{"compound": "ordered Ba0.5Ca0.5ZrO3", "space_group": "#65", "method": "rigid-ion Morse (force field)", "energy relative to the P4/mmm (form 1) structure [meV/atom]": -8.69}